First-principles data

crystal	symmetry	theory	remark	direct absorption edge (α = 1 μm⁻¹) [eV]	theoretical excess of the optical onset over the energy gap [eV]	direct absorption edge (α = 10 μm⁻¹) [eV]	α_dir(589 nm) [per μm]	photovoltaic efficiency limit of a 0.5 μm film from direct optical transitions [%]
Ca3Cu2NiP4O16	P21	r²SCAN+U shifted to the HSE06 gap	-	3.88	0.10	4.82	0.00	0.1
TmSm2Na3S6	C2/m	r²SCAN shifted to the HSE06 gap	4f levels left out	3.89	0.74	3.96	0.00	0.2